Q: What does PBE+D3(BJ) give for CdHgSe2(11-20) (space group P3m1) (8.8 Å film)?
A: The ionization potential is 5.67 eV.

Q: What does PBE0@PBE give for a 2D sheet of Bi4S3Se3 (space group C2/m) (2 layers)?
A: The ionization potential is 6.37 eV.